Computed values

monoclinic Ca5MgCu4 [C2/m, No. 12] was studied in r2SCAN meta-GGA, where its NN Cu–Cu separation equals 2.48 Å, its nearest-neighbour bond length d(Mg–Cu) equals 2.57 Å and its nearest-neighbour bond length d(Ca–Cu) equals 2.93 Å.

TlBi2MnO6 [P1] was studied in r²SCAN+U, where its nearest-neighbour bond length d(Mn–O) equals 1.93 Å, its nearest-neighbour bond length d(Tl–O) equals 2.15 Å and its nearest-neighbour bond length d(Bi–O) equals 2.18 Å.

orthorhombic Y2CuGaGe2 [Pmm2, No. 25] was studied in r2SCAN meta-GGA, where its worst-axis ρ0λ equals 23.3 ×10⁻¹⁶ Ω m².

Within r2SCAN meta-GGA, monoclinic Li4TcH6 [C2/c, No. 15] is found to have an effective density of states for holes at T = 300 K of 4.6e+20 cm^-3, a spacing between the uppermost valence band and the next one of like spin of 0.00 eV and an absolute energy difference between the majority- and minority-spin VBMs of 0.45 eV.

Within r2SCAN meta-GGA, tetragonal BaPtSnGe2 [I4mm, No. 107] is found to have a Fermi-level DOS including spin-orbit effects of 0.34 per eV per atom.

Within HSE06 hybrid DFT, tetragonal PaPuO4 [I4_1/amd, No. 141] is found to have a theoretical E_gap of 1.6 eV.

rhombohedral Ba6RhAu2S [R3, No. 146] was studied in r2SCAN meta-GGA, where its bulk modulus B equals 25 GPa.

Within r²SCAN+U, monoclinic K2NaCeCl6 [P2_1/c, No. 14] is found to have a formation energy of -2.4 eV atom⁻¹.

ZnCrTeO6 [P-31c] was studied in r2SCAN meta-GGA, where its shear modulus of elasticity equals 61.5 GPa, its Young's modulus of elasticity equals 162 GPa, its Poisson's coefficient ν equals 0.31, its density equals 5.82 g/cm³, its bulk modulus B equals 136 GPa and its elastic anisotropy (universal index) equals 1.1.

Within r2SCAN meta-GGA, triclinic NbVCo3 [P-1, No. 2] is found to have a V/N of 13 A^3/atom.

monoclinic C9H24Al2N2 [P2/c, No. 13] was studied in r²SCAN+rVV10, where its density of states effective mass for electrons equals 0.77 m_0, its conduction-band effective DOS at 300 K equals 1.7e+19 cm^-3, its gap to the next-higher conduction band equals 0.47 eV, its hole eff. mass equals 16 m_0, its m*_DOS,h equals 17 m_0 and its effective density of states for holes at T = 300 K equals 1.7e+21 cm^-3.

Mg2AuIn2 [I4/mmm] was studied in r2SCAN meta-GGA, where its mean Bader charge on magnesium atoms equals 1.53 e, its mean Bader charge on gold atoms equals -2.11 e and its mean Bader charge on indium atoms equals -0.48 e.

tetragonal Pd5Cu2Ag [I4/mmm, No. 139] was studied in r2SCAN meta-GGA (remark: metallic, and in good metals electrons carry most of the heat), where its B/G ratio equals 3.14, its longitudinal sound velocity vL equals 4.65 km s⁻¹, its shear wave velocity equals 2.20 km s⁻¹, its average speed of sound equals 2.47 km s⁻¹, its Debye temperature θD equals 303 K and its amorphous limit of the lattice thermal conductivity equals 0.85 W/m·K.

Within r2SCAN meta-GGA, BaCrS3 [P63/mmc] is found to have a mean Bader charge on barium atoms of 1.55 e, a mean Bader charge on chromium atoms of 1.40 e and a mean Bader charge on sulfur atoms of -0.98 e.

orthorhombic PdSiTe4 [Cmc2_1, No. 36] was studied in r²SCAN+rVV10, where its Fermi-level DOS including spin-orbit effects equals 0.33 per eV per atom.

Within r2SCAN meta-GGA, HfTiPd2 [P21/m] is found to have a Fermi-level DOS including spin-orbit effects of 0.83 per eV per atom.

Within r²SCAN+rVV10, C18H13BrO2S [P21] is found to have a formation energy relative to the convex hull of 227 meV atom⁻¹, a cohesive energy of 5.18 eV atom⁻¹ and a density of 1.73 g/cm³.

cubic ZrNbZn4 [F-43m, No. 216] was studied in r2SCAN meta-GGA, where its zz component of the Zr electric-field-gradient tensor in its principal axis system equals -2.71 ×10²¹ V/m², its quadrupole asymmetry parameter for zirconium equals 0.00, its magnitude of the Zr quadrupole coupling constant equals 11.5 MHz, its frequency of the uppermost Zr NQR line equals 3.45 MHz, its zz component of the Nb electric-field-gradient tensor in its principal axis system equals -2.92 ×10²¹ V/m² and its quadrupole asymmetry parameter for niobium equals 0.00.

Within r2SCAN meta-GGA, HfRuSi2 [Immm] is found to have a mean Bader charge on hafnium atoms of 1.59 e, a mean Bader charge on ruthenium atoms of -1.02 e and a mean Bader charge on silicon atoms of -0.29 e.

Within r2SCAN meta-GGA, monoclinic BaRhNbO6 [C2, No. 5] is found to have an average volume of barium atoms by Bader partitioning of 25.1 Å3, an average volume of rhodium atoms by Bader partitioning of 10.5 Å3, an average volume of niobium atoms by Bader partitioning of 9.4 Å3 and an average volume of oxygen atoms by Bader partitioning of 15.2 Å3.

Cs2BaP4O12 [I-4] was studied in r2SCAN meta-GGA, where its effective hole mass parallel to the ab plane equals 40 m_0 and its c-axis hole mass mh,c equals 43 m_0.

Within r2SCAN meta-GGA, HfCoNiPt [Pmmm] is found to have a nearest-neighbour bond length d(Hf–Co) of 2.66 Å and a nearest-neighbour bond length d(Ni–Pt) of 2.66 Å.

hexagonal FeNiP [P-62m, No. 189] was studied in r2SCAN meta-GGA, where its largest on-site spin moment (sphere-integrated) equals 2.63 μB.

Within r²SCAN+rVV10 shifted to the HSE06 gap, monoclinic Tl2Se3 [C2/c, No. 15] is found to have a theoretical absorption onset relative to the band gap of 0.33 eV, a direct absorption onset at α = 10 μm⁻¹ of 1.88 eV, an α_dir(589 nm) of 22 per μm and an ideal solar conversion efficiency of a 0.5 micron thick PV cell without phonon-assisted absorption of 23.6 %.